DFT results

Within r2SCAN+rVV10 with HSE06 band edges, the cubic tin telluride (110)/tetragonal copper gallium sulfide (110) heterojunction, coincidence cell 2 is found to have a valence-band edge of SnTe above that of CuGaS$_2$ of 0.881 eV and a conduction-band edge of SnTe above that of CuGaS$_2$ of -1.05 eV. Within r2SCAN+rVV10, the cubic hafnium oxide (110)/anti-bixbyite magnesium phosphide (110) interface is found to have an interface separation energy of 1.53 J/m², a shortest nearest-neighbor distance across the interface of 1.90 Å and an interface dipole (ID) of -1.92 eV. the fluorite-type nickel disilicide (110)/cubic beryllium selenide (110) interface was studied in r2SCAN+rVV10, where its shortest nearest-neighbor distance across the interface equals 2.49 Å and its interface dipole (ID) equals 0.0528 eV. Within r2SCAN+rVV10, tantalum(110)/alumina(01$\bar{1}$2) (corundum type) (remark: this method failed a lab check: a work of adhesion's change between two substrates) is found to have a work of interfacial separation per unit area of 2.04 J/m², an interfacial work of adhesion (bounded above by 2γ of the metal) of 2.04 J/m² and a Young–Dupré contact angle of 107 °. the orthorhombic Y$_3$TaO$_7$(110)/cubic ceria(111) heterojunction was studied in r2SCAN+rVV10 with HSE06 band edges, where its valence-band edge of Y$_3$TaO$_7$ above that of CeO$_2$ equals -0.196 eV and its conduction-band edge of Y$_3$TaO$_7$ above that of CeO$_2$ equals 1.39 eV. the hexagonal LiPd(10$\bar{1}$0)/rhombohedral cesium germanium iodide (11$\bar{2}$0) interface was studied in r2SCAN+rVV10, where its shortest nearest-neighbor distance across the interface equals 2.35 Å and its interface dipole (ID) equals -0.0807 eV. P63/mmc GaSe(0001) on Fm-3m Cs2TeBr6(111) was studied in r2SCAN+rVV10 with HSE06 band edges, where its valence-band edge of GaSe above that of Cs$_2$TeBr$_6$ equals 0.873 eV and its conduction-band edge of GaSe above that of Cs$_2$TeBr$_6$ equals 0.230 eV. Within r2SCAN+rVV10, CuZn(110) on Al-ended Ti2AlC(0001) (211 MAX structure) is found to have a work of interfacial separation per unit area of 2.66 J/m², an interfacial work of adhesion (bounded above by 2γ of the metal) of 2.66 J/m², a Young–Dupré contact angle of 49.7 ° and an interface distance d$_{int}$ of 2.04 Å.